Calculated properties

Formula & Space group & Case & Functional & Vd \\
\hline
orthorhombic LiMnO4V & Cmcm & gap: HSE06, wavelength: 589, thickness: 500 & an independent-particle absorption spectrum (r2SCAN+U, shifted to HSE06's gap) & 15.7 \\
SrZrF6 & Cmme & gap: HSE06, wavelength: 589, thickness: 500 & an independent-particle absorption spectrum (r2SCAN, shifted to HSE06's gap) & 85.0 \\
orthorhombic CaHfO3 & Pnma & gap: HSE06, wavelength: 589, thickness: 500 & an independent-particle absorption spectrum (r2SCAN+rVV10, shifted to HSE06's gap) & 45.7 \\
monoclinic F4LiMn & P21/c & gap: HSE06, wavelength: 589, thickness: 500 & an independent-particle absorption spectrum (r2SCAN+U, shifted to HSE06's gap) & 27.8 \\
rhombohedral HfO3Pb & R3c & gap: HSE06, wavelength: 589, thickness: 500 & an independent-particle absorption spectrum (r2SCAN, shifted to HSE06's gap) & 23.9 \\
orthorhombic As2O3 & Fdd2 & gap: HSE06, wavelength: 589, thickness: 500 & an independent-particle absorption spectrum (r2SCAN+D4, shifted to HSE06's gap) & 31.1 \\
cubic F6MnU & Fm-3m & gap: HSE06, wavelength: 589, thickness: 500 & an independent-particle absorption spectrum (r2SCAN+U, shifted to HSE06's gap) & 45.5 \\
tetragonal Br5Cs3Mg & I4/mcm & gap: HSE06, wavelength: 589, thickness: 500 & an independent-particle absorption spectrum (r2SCAN+rVV10, shifted to HSE06's gap) & 38.2 \\
monoclinic Cl5OP & Pc & gap: HSE06, wavelength: 589, thickness: 500 & an independent-particle absorption spectrum (r2SCAN+D4, shifted to HSE06's gap) & 40.3 \\
tetragonal AlLiS2 & I-42d & gap: HSE06, wavelength: 589, thickness: 500 & an independent-particle absorption spectrum (r2SCAN+rVV10, shifted to HSE06's gap) & 27.7 \\
VO2 & P-62c & gap: HSE06, wavelength: 589, thickness: 500 & an independent-particle absorption spectrum (r2SCAN+U, shifted to HSE06's gap) & 6.1 \\